DFT results

| Crystal | System | Theory | Remark | Result |
|---|---|---|---|---|
| Si vacancy with added 4 H near the interface of nitrided SiO2 on 4H-SiC(11-20) | 2.2 Å from interface 1, 4H-SiC side | DFT-HSE06 | one site in one model; this method missed its lab check | isotropic C-13 hyperfine coupling of the atom with the most spin (charge state +1) 83.3 MHz |
| C on O's site with added H near the interface of amorphous SiO2 on amorphous InGaZnO4 (model 2) | a-SiO2 side of interface 1, d = 1.7 Å | DFT-HSE06 | one site in one model; the passivant doesn't stay bonded at the defect; its depth differs with its charge; this method missed its lab check | isotropic C-13 hyperfine coupling of the atom with the most spin (charge state +2) 85.7 MHz |